Calculated properties

With HSE06, we obtain for Mg5Zn2O7 (R-3m) a calculated least direct gap of 4.37 eV, a density of 4.59 g/cm³ and an energy above competing phases of 38 meV/atom.